DFT results

We ran HSE06-D3(BJ)//r2SCAN+rVV10 on the reaction [C4H9S]* + ZrCl4 → Cl* + [C4H9S]ZrCl3 at a full inhibitor layer of butanethiol (bound by BuSH + OH* → C4H9S* + H2O; 3.3 per nm²) on amorphous HfO2 surface bearing 6.7 OH groups per nm² (1.19 nm² cell) (remark: not checked against measurements; one patch of a glass that a learned potential made) and found that its reaction energy (from the separated reactants to the separated products) is 0.42 eV.
When the reaction Ru(PhEt)(Et-chd) → Ru(PhEt)* + Et-chd (with further changes of bonds; Ru(PhEt)(Et-chd) = (1-ethyl-1,4-cyclohexadiene)(ethylbenzene)ruthenium) on (101)-oriented α-cristobalite SiO2 with surface Si–H species at an areal density of 4.9 nm⁻² (1.63 nm² cell) is calculated with rev-vdW-DF2//r2SCAN+rVV10 (remark: not checked against measurements; other bonds change too), the reaction energy (from the separated reactants to the separated products) is 1.12 eV.